amorphous Al2O3 with 7.2 OH/nm², reaction Mo(cht)(CO)3 → Mo(cht)(CO)2* + CO (Mo(cht)(CO)3 = tricarbonyl(cycloheptatriene)molybdenum) at a full inhibitor layer of acetic acid (bound by AcOH + OH* → C2H3O2* + H2O; 5.4 per nm²), 1.11 nm² periodic slab model; HSE06-D3(BJ)//r2SCAN+rVV10 (remark: not checked against measurements; a surface atom is drawn up, over an unknown barrier; from a constrained structure, not a true saddle; one patch of a glass that a learned potential made; the reference layer relaxed to a lower form; the slab has a lower form); transition-state level, with the zero of energy at the separated reactants 3.21 eV; activation barrier from the adsorbed state 3.93 eV; shift of the transition-state energy by the inhibitor, inhibited less uninhibited surface, each at its best site 2.94 eV